| Compound | Symmetry | System | Functional | Remark | Result |
|---|---|---|---|---|---|
| K2MgTe2 | Ibam | - | r²SCAN+rVV10 | - | lattice thermal conductivity in its best direction at 300 K by the Boltzmann equation in r2SCAN 1.35 W/(m K) |
| monoclinic Cu<sub>2</sub>ZnSiSe<sub>2</sub>S<sub>2</sub> | Pc, no. 7 | temperature: 300 | r2SCAN meta-GGA | - | lattice thermal conductivity in its best direction at 300 K by the Boltzmann equation in r2SCAN 4.53 W/(m K); mean lattice thermal conductivity with one isotope of each element at 300 K by the Boltzmann equation in r2SCAN 4.36 W/(m K); share of the heat-carrying phonons' scattering that is by four-phonon collisions at 300 K by the Boltzmann equation in r2SCAN 11.0 %; free path beyond which half of the heat is carried at 300 K by the Boltzmann equation in r2SCAN 157.8 nm; lattice thermal conductivity along a at 300 K by the Boltzmann equation in r2SCAN 4.16 W/(m K); lattice thermal conductivity along b at 300 K by the Boltzmann equation in r2SCAN 4.31 W/(m K) |
| orthorhombic magnesium germanium nitride | - | - | r2SCAN meta-GGA | - | lattice thermal conductivity in its best direction at 300 K by the Boltzmann equation in r2SCAN 67.59 W/(m K) |
| monoclinic Cu<sub>2</sub>CdIn<sub>2</sub>S<sub>5</sub> | Cm, no. 8 | temperature: 300 | r2SCAN meta-GGA | - | lattice thermal conductivity in its best direction at 300 K by the Boltzmann equation in r2SCAN 6.61 W/(m K); mean lattice thermal conductivity with one isotope of each element at 300 K by the Boltzmann equation in r2SCAN 6.03 W/(m K); share of the heat-carrying phonons' scattering that is by four-phonon collisions at 300 K by the Boltzmann equation in r2SCAN 21.3 %; free path beyond which half of the heat is carried at 300 K by the Boltzmann equation in r2SCAN 150.1 nm; lattice thermal conductivity along a at 300 K by the Boltzmann equation in r2SCAN 5.84 W/(m K); lattice thermal conductivity along b at 300 K by the Boltzmann equation in r2SCAN 6.61 W/(m K) |
| Mg2SnGeN4 | Pc | temperature: 300 | r2SCAN meta-GGA | - | lattice thermal conductivity in its best direction at 300 K by the Boltzmann equation in r2SCAN 48.03 W/(m K); mean lattice thermal conductivity with one isotope of each element at 300 K by the Boltzmann equation in r2SCAN 48.57 W/(m K); share of the heat-carrying phonons' scattering that is by four-phonon collisions at 300 K by the Boltzmann equation in r2SCAN 2.0 %; free path beyond which half of the heat is carried at 300 K by the Boltzmann equation in r2SCAN 402.2 nm; lattice thermal conductivity along a at 300 K by the Boltzmann equation in r2SCAN 42.00 W/(m K); lattice thermal conductivity along b at 300 K by the Boltzmann equation in r2SCAN 45.18 W/(m K) |
| tetragonal Sc<sub>2</sub>GeSe | I4<sub>1</sub>/amd, no. 141 | temperature: 300 | r2SCAN meta-GGA | without scattering by electrons; metallic, and in good metals electrons carry most of the heat; the lattice part leaves out scattering by electrons, so may be too high | lattice thermal conductivity in its best direction at 300 K by the Boltzmann equation in r2SCAN 27.10 W/(m K); mean lattice thermal conductivity with one isotope of each element at 300 K by the Boltzmann equation in r2SCAN 26.65 W/(m K); lattice thermal conductivity along a at 300 K by the Boltzmann equation in r2SCAN 27.10 W/(m K); lattice thermal conductivity along b at 300 K by the Boltzmann equation in r2SCAN 27.10 W/(m K); lattice thermal conductivity along c at 300 K by the Boltzmann equation in r2SCAN 17.85 W/(m K) |
| beta-Ge3N4 | P63/m | - | r2SCAN meta-GGA | - | lattice thermal conductivity in its best direction at 300 K by the Boltzmann equation in r2SCAN 104.79 W/(m K) |
| monoclinic KLiZnO<sub>2</sub> | C2/m, no. 12 | - | r2SCAN meta-GGA | - | lattice thermal conductivity in its best direction at 300 K by the Boltzmann equation in r2SCAN 6.23 W/(m K) |
| cubic LiAlSi | F-43m, no. 216 | - | r2SCAN meta-GGA | - | lattice thermal conductivity in its best direction at 300 K by the Boltzmann equation in r2SCAN 20.45 W/(m K) |
| orthorhombic calcium orthostannate (Ca<sub>2</sub>SnO<sub>4</sub>) | Pbam, no. 55 | - | r2SCAN meta-GGA | - | lattice thermal conductivity in its best direction at 300 K by the Boltzmann equation in r2SCAN 16.93 W/(m K) |
| InGaO<sub>3</sub> II | - | - | r2SCAN meta-GGA | - | lattice thermal conductivity in its best direction at 300 K by the Boltzmann equation in r2SCAN 23.97 W/(m K); rise in the lattice thermal conductivity in r2SCAN at 300 K with one isotope of each element 0.44 % |
| Be2SnSiP4 | I-4 | - | r2SCAN meta-GGA | - | lattice thermal conductivity in its best direction at 300 K by the Boltzmann equation in r2SCAN 46.22 W/(m K) |
| tetragonal ordered Cd<sub>0.25</sub>Zn<sub>0.75</sub>S | I-42m, no. 121 | temperature: 300 | r²SCAN+rVV10 | - | lattice thermal conductivity in its best direction at 300 K by the Boltzmann equation in r2SCAN 14.25 W/(m K); mean lattice thermal conductivity with one isotope of each element at 300 K by the Boltzmann equation in r2SCAN 14.25 W/(m K); share of the heat-carrying phonons' scattering that is by four-phonon collisions at 300 K by the Boltzmann equation in r2SCAN 19.7 %; free path beyond which half of the heat is carried at 300 K by the Boltzmann equation in r2SCAN 204.0 nm; lattice thermal conductivity along a at 300 K by the Boltzmann equation in r2SCAN 14.25 W/(m K); lattice thermal conductivity along b at 300 K by the Boltzmann equation in r2SCAN 14.25 W/(m K) |
| trigonal LaRhTeO<sub>6</sub> | P-31c, no. 163 | - | r²SCAN+rVV10 | - | lattice thermal conductivity in its best direction at 300 K by the Boltzmann equation in r2SCAN 8.28 W/(m K) |
| monoclinic SrCa<sub>5</sub>O<sub>6</sub> | C2/m, no. 12 | - | r2SCAN meta-GGA | - | lattice thermal conductivity in its best direction at 300 K by the Boltzmann equation in r2SCAN 9.55 W/(m K) |
| orthorhombic K<sub>2</sub>PtO<sub>2</sub> | Immm, no. 71 | - | r²SCAN+rVV10 | - | lattice thermal conductivity in its best direction at 300 K by the Boltzmann equation in r2SCAN 34.38 W/(m K) |
| Mg2GaPN4 | Pmn21 | - | r2SCAN meta-GGA | - | lattice thermal conductivity in its best direction at 300 K by the Boltzmann equation in r2SCAN 50.43 W/(m K) |
| monoclinic ordered CdSiAs<sub>0.5</sub>P<sub>1.5</sub> | C2, no. 5 | - | r2SCAN meta-GGA | - | lattice thermal conductivity in its best direction at 300 K by the Boltzmann equation in r2SCAN 10.45 W/(m K) |
| chalcopyrite MgSnP<sub>2</sub> | - | - | r²SCAN+rVV10 | - | lattice thermal conductivity in its best direction at 300 K by the Boltzmann equation in r2SCAN 20.30 W/(m K) |
| trigonal NaSbTeO<sub>6</sub> | P-31c, no. 163 | - | r2SCAN meta-GGA | - | lattice thermal conductivity in its best direction at 300 K by the Boltzmann equation in r2SCAN 18.02 W/(m K) |
| orthorhombic CaRh<sub>2</sub>O<sub>4</sub> | Pnma, no. 62 | - | r2SCAN meta-GGA | - | lattice thermal conductivity in its best direction at 300 K by the Boltzmann equation in r2SCAN 25.89 W/(m K) |
| trigonal ordered AuIn<sub>0.5</sub>Ga<sub>0.5</sub>O<sub>2</sub> | P-3m1, no. 164 | - | r2SCAN meta-GGA | - | lattice thermal conductivity in its best direction at 300 K by the Boltzmann equation in r2SCAN 21.45 W/(m K); rise in the lattice thermal conductivity in r2SCAN at 300 K with one isotope of each element 0.17 % |
| rhombohedral Ba<sub>2</sub>AsCl | R-3m, no. 166 | - | r²SCAN+rVV10 | - | lattice thermal conductivity in its best direction at 300 K by the Boltzmann equation in r2SCAN 2.56 W/(m K); rise in the lattice thermal conductivity in r2SCAN with dispersion forces at 300 K with one isotope of each element 0.4 % |
| Zn3BeSe4 | R3m | - | r2SCAN meta-GGA | - | lattice thermal conductivity in its best direction at 300 K by the Boltzmann equation in r2SCAN 16.24 W/(m K); rise in the lattice thermal conductivity in r2SCAN at 300 K with one isotope of each element 5.0 % |
| α-Ga<sub>4</sub>GeO<sub>8</sub> | - | - | r2SCAN meta-GGA | - | lattice thermal conductivity in its best direction at 300 K by the Boltzmann equation in r2SCAN 22.60 W/(m K) |
| ScGa3N4 | Cm | - | r2SCAN meta-GGA | - | lattice thermal conductivity in its best direction at 300 K by the Boltzmann equation in r2SCAN 81.44 W/(m K) |
| orthorhombic Hg<sub>2</sub>CdTe<sub>2</sub>S | Cmc2<sub>1</sub>, no. 36 | - | r²SCAN+rVV10 | - | lattice thermal conductivity in its best direction at 300 K by the Boltzmann equation in r2SCAN 0.51 W/(m K) |
| tetragonal ordered ZnSe<sub>0.5</sub>S<sub>0.5</sub> | P-4m2, no. 115 | - | r2SCAN meta-GGA | - | lattice thermal conductivity in its best direction at 300 K by the Boltzmann equation in r2SCAN 19.87 W/(m K) |
| CuPt-ordered InGaP2 | R3m | - | r2SCAN meta-GGA | - | lattice thermal conductivity in its best direction at 300 K by the Boltzmann equation in r2SCAN 45.74 W/(m K); rise in the lattice thermal conductivity in r2SCAN at 300 K with one isotope of each element 2.7 % |
| cubic Ca<sub>6</sub>HfS<sub>8</sub> | Fm-3m, no. 225 | - | r2SCAN meta-GGA | - | lattice thermal conductivity in its best direction at 300 K by the Boltzmann equation in r2SCAN 5.45 W/(m K); rise in the lattice thermal conductivity in r2SCAN at 300 K with one isotope of each element 1.74 % |
| cubic Ba<sub>4</sub>GeAs<sub>4</sub> | P-43n, no. 218 | - | r²SCAN+rVV10 | - | lattice thermal conductivity in its best direction at 300 K by the Boltzmann equation in r2SCAN 1.38 W/(m K) |
| tetragonal ordered Mg<sub>0.5</sub>Hg<sub>0.25</sub>Cd<sub>0.25</sub>S | I-42m, no. 121 | - | r2SCAN meta-GGA | - | lattice thermal conductivity in its best direction at 300 K by the Boltzmann equation in r2SCAN 4.84 W/(m K) |